First-principles data

At the PBEsol level, CdGeSi2O7 [C2, #5] shows a ⟨d⟩ from the Ge site to its 6 NNs of 1.906 angstrom.

According to PET-OMat-S (machine-learned potential), ordered Mg0.5Cd0.25Zn0.25O [P3m1, #156] (ε_biax = +2% in the (11-20) plane) (remark: without LO-TO splitting) has a highest optical phonon frequency at Γ of 592 cm-1.